Compound	Space group	System	Method	Remark	Formation enthalpy [eV]
C₂Hf₅N₄Zr	#164	neutral missing Hf atom (site 1 of 3), 36-atom host supercell, chemical potentials taken from the elemental phases	r2SCAN-L	doubtful: it includes the strain energy of another functional's geometry	1.89